First-principles data

cleavage of chlorine from surface-bound SiCl3I, with SiCl2I and Cl both staying adsorbed, on NiSi2(111) terminated by silicon; RPBE//rev-vdW-DF2 (remark: the reactant is unbound in this method, so this means little); transition-state energy relative to the adsorbed reactant: 1.05 eV
ScRuSi (space group Pnma, No. 62); r²SCAN + Boltzmann transport (remark: this method missed its lab check; the mean free path is too short for Boltzmann transport to be reliable); phonon-limited electrical resistivity along a at 673 K: 312 μΩ cm; b-axis phonon-limited resistivity at 673 K: 97.9 μΩ cm; ρ_c(673 K), phonon-limited: 166 μΩ cm; direction-averaged phonon-limited resistivity at 673 K: 154 μΩ cm
clean Ru(0001) surface, reaction HfCl4 → HfCl3* + Cl* at a full inhibitor layer of trimethoxy(propyl)silane (bound by Si(nPr)(OMe)3 → SiC6H15O3* + ½ H2; 1.9 per nm²), less one molecule per cell,, 1.57 nm² slab cell, gas phase at 10 Pa; transition-state theory on optB88-vdW//r²SCAN+rVV10 (remark: not checked against measurements; with estimated vibrations); activation energy for reaction out of the adsorbed state from the Arrhenius equation at 250 °C: 0.38 eV; common logarithm of the forward reaction rate coefficient (per second, from the adsorbed state) at 250 °C: 9.5; lg(k_rev/s⁻¹), T = 250 °C: 12.2; log10 of the forward turnover frequency in s⁻¹ at 250 °C, neglecting the reverse reaction: 4.1
solid Zn2(C6H14NO)2(Et)2 (C6H14NO has SMILES CC([O-])CCN(C)C), molecular crystal, space group P-1, 2 formula units per primitive cell; rev-vdW-DF2 (remark: this method missed its lab check on differences between like compounds; melting and decomposition are ignored; this method overstates metal-organics' vapor pressures, on average over tenfold; the volume may be wrong, to judge by measurements; this functional's sublimation energies depend on the pseudopotentials); log10 of the 25 °C saturation vapor pressure in Pa: -5.5; log10 of the 125 °C saturation vapor pressure in Pa: 0.4; log10 of the 175 °C saturation vapor pressure in Pa: 2.4; log10 of the 225 °C saturation vapor pressure in Pa: 3.9; solid–vapour equilibrium temperature at 1 Torr: 441 K